{"compound": "germanium (Ge)", "space_group": "Fd3̄m", "system": "interstitial Na at the perfect screw dislocation, Burgers vector 1/2⟨110⟩, line along ⟨110⟩, core structure: glide set, reconstructed with a double period, one defect per 16.1 Å of line", "method": "r2SCAN", "nearest-neighbour distance of Na in the bulk, charge state +1 [Å]": 2.61, "net charge on the sodium atom from Löwdin population analysis, for the bulk defect with total charge +1 [e]": 0.76}
{"compound": "CdTe", "space_group": "F-43m", "system": "Na on Cd's site at the Te core of the 30° Shockley partial, Burgers vector 1/6⟨112⟩, line along ⟨110⟩, glide plane (111), lowest core structure found, one defect per 18.5 Å of line", "method": "r2SCAN", "nearest-neighbour distance of Na in the bulk, charge state -1 [Å]": 2.95, "net charge on the sodium atom from Löwdin population analysis, for the bulk defect with total charge -1 [e]": 0.60}